With r²SCAN+rVV10 on rescaled PBEsol geometries, we obtain for a (332)-oriented surface of titanium mononitride [Fm3̄m] (unreconstructed, vicinal to N-ended (111), lowest-energy edge termination in PBEsol at midway chemical potentials, whose least coordinated atom is N with 3 neighbours, with 0.67 fewer N atoms per period than the crystal and its terraces would have) (remark: not checked against measurements; a single point with large forces left, so relaxing it would change the energy) a surface energy (chemical potentials midway between the pure elements' limits) of 3.37 J/m².
Calculations on an unsupported 4-cation-layer (010) slab cleaved from ferroelectric o-HfO₂ (Pca21) (polar axis c, with 2 × (O replaced by 2 F) on each face per 26 Å² cell) with one-shot HSE06 on r²SCAN+rVV10 orbitals and geometries (remark: not checked against measurements; it may have no barrier to the lower form; only metastable) yield a surface energy (mean of both faces, relative to the crystal and free HF and H2O at 0 K) of -0.84 J/m², an energy relative to the bulk monoclinic (P21/c) phase and free HF and H2O at 0 K of -272.9 meV per cation, an energy change from the bare film (per O replaced by 2 F, taking up HF and giving off H2O, negative if favorable) of -2.265 eV and a change in ionisation energy from the bare film (from the bulk band edge, mean of both faces) of 1.09 eV.
Calculations on a freestanding (100)-oriented rutile SnO₂ (P42/mnm) film 6 cation layers thick (2×1 cell, with 1 × (O replaced by 2 Cl) on each face per 30 Å² cell) with LDA on r²SCAN+rVV10 geometries (remark: not checked against measurements) yield a surface energy (mean of both faces, relative to the crystal and free HCl and H2O at 0 K) of 0.70 J/m², an energy relative to the bulk rutile (P42/mnm) phase and free HCl and H2O at 0 K of 221.1 meV per cation, an energy change from the bare film (per O replaced by 2 Cl, taking up HCl and giving off H2O, negative if favorable) of -1.589 eV and a magnitude of the difference between its faces' vacuum levels of 0.00 eV.
Calculations on a substrate-free ZrO₂ film 8 cation layers thick, cut parallel to the (101) plane of the monoclinic P21/c crystal (bare) with LDA on r²SCAN+rVV10 geometries (remark: not checked against measurements) yield a surface energy (mean of both faces) of 1.86 J/m², an energy relative to the bulk monoclinic (P21/c) phase of 601.9 meV per cation and a magnitude of the difference between its faces' vacuum levels of 0.01 eV.
Calculations on a free-standing (110) film of 8 cation layers cut from monoclinic (P21/c) Hf0.5Zr0.5O2 (Hf and Zr in alternate planes, with 3 H2O taken up on each face per 38 Å² cell) with one-shot HSE06 on r²SCAN+rVV10 orbitals and geometries (remark: the same calculation in r2SCAN+rVV10 missed its lab check) yield a surface energy (mean of both faces, relative to the crystal and free H2O at 0 K) of -0.21 J/m² and an energy change from the bare film (per H2O taken up, negative if favorable) of -1.313 eV.
Calculations on a (102)-oriented surface of platinum monosilicide [Pnma] (outer planes as cut: Pt/Si/Pt/Pt at depths of 0.0/0.1/0.7/1.3 Å, axes: 5.7 × 3.6 × 6.0 Å) with rev-vdW-DF2 (remark: not checked against measurements) yield a surface energy (at mid-range chemical potentials) of 2.26 J/m², a surface energy (Si-poor limit) of 2.17 J/m² and a surface energy (Si-rich limit) of 2.35 J/m².
Calculations on the crystal surface cut parallel to the (12 5 5) plane of molybdenum [Im3̄m] (unreconstructed, vicinal to (211)) with RPBE on rescaled PBEsol geometries (remark: not checked against measurements) yield a surface energy of 2.83 J/m².
With r²SCAN+rVV10//rev-vdW-DF2, we obtain for a (111)-oriented surface of titanium monosilicide [Pnma] (outer planes as cut: Si/Si/Ti/Si at depths of 0.0/0.3/1.0/1.1 Å, axes: 6.5 × 3.6 × 5.0 Å) (remark: not checked against measurements) a surface energy (at mid-range chemical potentials) of 2.12 J/m².
Calculations on a freestanding (110)-oriented rutile GeO₂ (P42/mnm) film 6 cation layers thick (bare) with r²SCAN+rVV10 (remark: not checked against measurements) yield a surface energy (mean of both faces) of 1.45 J/m², an energy relative to the bulk rutile (P42/mnm) phase of 270.5 meV per cation and a magnitude of the difference between its faces' vacuum levels of 0.00 eV.
Calculations on a (112̄1)-oriented surface of Ni₂Al₃ [P3̄m1] (outer planes as cut: Al/Ni/Al/Ni at depths of 0.0/0.4/0.7/0.9 Å, axes: 4.0 × 4.0 × 4.9 Å) with RPBE//rev-vdW-DF2 (remark: not checked against measurements) yield a surface energy of 1.87 J/m².
Calculations on a free-standing α-Al₂O₃(101̄0) slab (corundum, R3̄c) with 12 cation layers (indexed on a 4.8 × 4.8 × 13.0 Å cell, in-plane lattice relaxed, with areas as cut, bare) with LDA on r²SCAN+rVV10 geometries (remark: not checked against measurements) yield a surface energy (mean of both faces) of 2.54 J/m², an energy relative to the bulk α (corundum, R-3c) phase of 406.1 meV per cation and a magnitude of the difference between its faces' vacuum levels of 0.00 eV.
Calculations on a freestanding (112̄0)-oriented film of wurtzite AlN (P63mc, 10 cation layers thick) (in-plane lattice relaxed, with areas as cut, bare) with r²SCAN on r²SCAN+rVV10 geometries (remark: not checked against measurements) yield a surface energy (mean of both faces) of 2.54 J/m², an energy relative to the bulk wurtzite (P63mc) phase of 422.9 meV per cation and a magnitude of the difference between its faces' vacuum levels of 0.00 eV.
With r²SCAN+rVV10, we obtain for an isolated slab of 6 cation layers cleaved from bulk brookite TiO₂ parallel to (001) (indexed on a 9.2 × 5.4 × 5.1 Å cell, with 2 NH3 taken up on each face per 50 Å² cell) (remark: not checked against measurements) a surface energy (mean of both faces, relative to the crystal and free NH3 at 0 K) of 0.59 J/m².
Calculations on a (201)-oriented surface of ruthenium monoaluminide [Pm3̄m] (unreconstructed, vicinal to Al-ended (100), lowest-energy edge termination in PBEsol at midway chemical potentials, whose least coordinated atom is Al with 6 neighbours, with 0.5 more Al atoms per period than the crystal and its terraces would have) with LDA on rescaled PBEsol geometries (remark: not checked against measurements) yield a surface energy (chemical potentials midway between the pure elements' limits) of 2.03 J/m².
With r²SCAN+rVV10//rev-vdW-DF2, we obtain for a (110)-oriented surface of dinickel silicide [Pnma] (outer planes as cut: Ni/Ni/Ni/Ni at depths of 0.0/0.4/0.6/1.0 Å, axes: 5.0 × 3.7 × 7.0 Å) (remark: not checked against measurements) a surface energy (at mid-range chemical potentials) of 2.98 J/m².
With RPBE//rev-vdW-DF2, we obtain for a (101̄0)-oriented surface of dipalladium silicide [P6̄2m] (outer planes as cut: Pd/Pd2Si/Pd/Si at depths of 0.0/1.5/3.0/3.4 Å) (remark: not checked against measurements) a surface energy (at mid-range chemical potentials) of 1.33 J/m².